With HSE06 hybrid DFT, we obtain for MgTa2O6 [C2/m] (remark: doubtful) a mean electron mass of 1.44 electron masses.